LAK on r²SCAN geometries predicts that an O atom (bonded to 1 In, 1 Ga and 2 Zn; 2.61 Å from the defect) at interstitial H (charge -1; as H on metal; nearest metals Ga at 1.6 Å, Zn at 1.8 Å, Zn at 2.9 Å, Ga at 3.1 Å and Zn at 3.5 Å) in amorphous InGaZnO4 (remark: such values missed their lab check; a learned potential made the glass; usually not the lowest form at this charge; includes a lasting rearrangement of the glass) has a ¹⁷O quadrupolar coupling constant C_Q of -1.39 MHz.